First-principles data

RPBE//rev-vdW-DF2 run on H-elimination step cyclo[CH(O)CHCH₂CH₂CHCH]* → cyclo[CH(O)CHCH₂CHCHCH]* + H* on an Rh(211) slab finished: activation barrier from the adsorbed reactant = 0.66 eV
ωB97X-D3(BJ) run on gaseous InMe2(iBu), name: isobutyldimethylindium finished: Hirshfeld charge on the In atom = 0.57 e, Hirshfeld charge on each methyl ligand = -0.21 e, Hirshfeld charge on the isobutyl ligand = -0.16 e
LDA run on (Zn, Si)-codoped w-AlN with Zn on 12.5% and Si on 12.5% of cation sites, unstressed, one Al₃₆Zn₆Si₆N₄₈ SQS, uniform polarity inversion across the flat-layer hexagonal state (remark: the same calculation in r2SCAN+rVV10 missed its lab check; real films switch at far lower fields) finished: intrinsic coercive field from the path's steepest slope (forward) = 33.1 MV/cm, intrinsic coercive field from the path's steepest slope (backward) = 32.8 MV/cm
r2SCAN on r2SCAN+rVV10 geometries run on low-cristobalite SiO₂ (101) facet terminated by single silanols at 4.9/nm², N atom (in a molecule with no bond to the surface; bonded to C and N; accepting an H bond from O) of intact adsorbed 1,2,4-triazole, θ = 0.61 nm⁻² finished: Bader charge of N (ground state) = -0.73 e, Bader charge of N (with the core hole, counting its charge) = -0.74 e, adsorbate's gain of Bader electrons with the core hole (which overstates the charge transfer) = 0.12
binary-encounter-Bethe (BEB) theory on Hartree-Fock orbitals with an ωB97M-V threshold run on gaseous AlMe2(nPr), name: dimethyl(propyl)aluminium (remark: not checked against measurements) finished: total electron-impact ionization cross section at 10 eV = 0.140 Å², total electron-impact ionization cross section at 12 eV = 0.666 Å², total electron-impact ionization cross section at 15 eV = 2.22 Å², total electron-impact ionization cross section at 20 eV = 6.39 Å², total electron-impact ionization cross section at 30 eV = 12.1 Å², total electron-impact ionization cross section at 50 eV = 16.7 Å²
r2SCAN+rVV10//rev-vdW-DF2 run on the reaction MoO2I2(g) + 3 CH3OH(g) → Mo(s) + 3 HCHO(g) + 2 H2O(g) + 2 HI(g) (remark: this method missed its lab check, putting depositions too far uphill) finished: electronic reaction energy = 4.40 eV, reaction free energy with each gas at 1 bar (200 °C) = 1.99 eV, reaction free energy with each gas at 1 bar (300 °C) = 1.59 eV, reaction free energy with each gas at 1 bar (400 °C) = 1.19 eV
rev-vdW-DF2 run on reaction Ti(CH3CH(CH3)O)2(NH)* → Ti(CH3CH(CH3)O)2N* + H* on N/Ti-terminated TiN(100) (remark: this method missed its lab check) finished: activation barrier from the adsorbed reactant = 1.21 eV
r2SCAN+rVV10//rev-vdW-DF2 run on CH₃CHO_ad → CH₃CO_ad + H_ad on IrSi (011) (Si-terminated, axes b < a < c) (remark: not checked against measurements) finished: reaction energy (each species adsorbed separately) = -0.23 eV